{"compound": "NiP2O7", "space_group": "P21", "method": "r²SCAN+U", "elastic constant (C46) [GPa]": -28.1}